We ran r2SCAN on LaSi2P6 (Cmc21) and found that its average La Bader charge is 1.80 e, its average Si Bader charge is 2.08 e and its average P Bader charge is -0.99 e.
We ran r2SCAN on YSc2Au4Zn (R-3m) and found that its average Y Bader charge is 1.80 e, its average Sc Bader charge is 1.65 e, its average Au Bader charge is -1.36 e and its average Zn Bader charge is 0.34 e.
We ran r2SCAN on Ti2Mn3Fe (P63/mmc) and found that its average Ti Bader charge is 1.26 e, its average Mn Bader charge is -0.55 e and its average Fe Bader charge is -0.88 e.
We ran r2SCAN on Y7S8 (Fm-3m) and found that its average Y Bader charge is 1.81 e and its average S Bader charge is -1.59 e.
We ran r2SCAN+rVV10 on Bi1 In1 La4 N1 (Cmcm, no. 63) and found that its average La Bader charge is 1.36 e, its average In Bader charge is -1.91 e, its average Bi Bader charge is -1.75 e and its average N Bader charge is -1.78 e.
When Co6 Fe5 Si1 (Immm, no. 71) is calculated with r2SCAN, the average Fe Bader charge is 0.32 e, the average Co Bader charge is -0.26 e and the average Si Bader charge is -0.02 e.
We ran r2SCAN+rVV10 on As4 Ba3 Ga2 (C2/m, no. 12) and found that its average Ba Bader charge is 1.32 e, its average Ga Bader charge is 0.58 e and its average As Bader charge is -1.28 e.
We ran r2SCAN on MgFe3Ru3P4 (P-6m2) and found that its average Mg Bader charge is 1.66 e, its average Fe Bader charge is 0.60 e, its average Ru Bader charge is -0.28 e and its average P Bader charge is -0.65 e.
When FeB-type YbCu is calculated with r2SCAN, the average Yb Bader charge is 1.20 e and the average Cu Bader charge is -1.20 e.
When Hg1 O4 Pu1 (P2_1/c, no. 14) is calculated with r2SCAN+U, the average Hg Bader charge is 1.07 e, the average Pu Bader charge is 2.72 e and the average O Bader charge is -0.95 e.
We ran r2SCAN on Fe6 Ga1 Sc12 (Im-3, no. 204) and found that its average Sc Bader charge is 1.19 e, its average Fe Bader charge is -1.89 e and its average Ga Bader charge is -2.62 e.
We ran r2SCAN+rVV10 on C12H12CoN4O4 (C2/c) and found that its average Co Bader charge is 1.38 e, its average C Bader charge is 0.54 e and its average H Bader charge is 0.21 e.
When Br4 In1 Li1 Na2 (Cmcm, no. 63) is calculated with r2SCAN+rVV10, the average Na Bader charge is 0.87 e, the average Li Bader charge is 0.89 e, the average In Bader charge is 0.75 e and the average Br Bader charge is -0.85 e.
We ran r2SCAN on B2 Ba1 O7 Sc2 (R32, no. 155) and found that its average Ba Bader charge is 1.68 e, its average Sc Bader charge is 2.08 e, its average B Bader charge is 2.42 e and its average O Bader charge is -1.52 e.
When Au1 Cu1 Ga1 (I4mm, no. 107) is calculated with r2SCAN, the average Cu Bader charge is 0.17 e, the average Au Bader charge is -0.70 e and the average Ga Bader charge is 0.53 e.
When RbHgMnBr5 (C2/c) is calculated with r2SCAN+U+rVV10, the average Rb Bader charge is 0.86 e, the average Hg Bader charge is 0.78 e, the average Mn Bader charge is 1.31 e and the average Br Bader charge is -0.59 e.
We ran r2SCAN+rVV10 on C6H14N8O2 (C2/c, no. 15) and found that its average C Bader charge is 0.39 e, its average H Bader charge is 0.29 e, its average O Bader charge is -1.27 e and its average N Bader charge is -0.47 e.
We ran r2SCAN+U on Hf1 K2 O6 Pu1 (Fm-3m, no. 225) and found that its average K Bader charge is 0.84 e, its average Pu Bader charge is 2.72 e, its average Hf Bader charge is 2.71 e and its average O Bader charge is -1.19 e.
When Cl5 Mg1 Rb3 (I4/mcm, no. 140) is calculated with r2SCAN+rVV10, the average Rb Bader charge is 0.87 e, the average Mg Bader charge is 1.71 e and the average Cl Bader charge is -0.86 e.
We ran r2SCAN on Mg2 Rh2 Ti1 (Cmmm, no. 65) and found that its average Mg Bader charge is 1.26 e, its average Ti Bader charge is 1.52 e and its average Rh Bader charge is -2.02 e.
When Al2 Sc3 Zn7 (R-3m, no. 166) is calculated with r2SCAN, the average Sc Bader charge is 1.45 e, the average Zn Bader charge is -0.75 e and the average Al Bader charge is 0.46 e.
We ran r2SCAN on Bi2 O2 Se1 (I4/mmm, no. 139) and found that its average Bi Bader charge is 1.77 e, its average O Bader charge is -1.24 e and its average Se Bader charge is -1.05 e.
We ran r2SCAN on Mg2 Sc1 (I4_1/amd, no. 141) and found that its average Sc Bader charge is 0.60 e and its average Mg Bader charge is -0.30 e.
We ran r2SCAN+rVV10 on Tl2ZnBr4 (P21/m) and found that its average Tl Bader charge is 0.72 e, its average Zn Bader charge is 1.00 e and its average Br Bader charge is -0.61 e.